{"formula": "InIBr", "sg": "C2, #5", "case": "hydrogen in an interstitial position (H_{i})", "xc": "the study of a defect in DD-RSH-CAM (in r2SCAN+rVV10's lattice)", "defect's acceptor level by DD-RSH-CAM, above the valence-band top [eV]": 1.34, "defect's deepest level by DD-RSH-CAM, from the nearer band edge [eV]": 1.34, "interstitial hydrogen's donor level below the conduction-band bottom, by DD-RSH-CAM [eV]": 2.33, "formation energy of interstitial H⁺ at the valence-band top, from H2 gas, by DD-RSH-CAM [eV]": 0.67}